First-principles data

r²SCAN gives hexagonal ScZrS2 in No. 194 (no spin) an average volume per atom of 17.9 Å3/atom.
GGA-PBE gives tetragonal Hf2Ir2Zn in No. 127 an average volume per atom of 18.4 Å3/atom.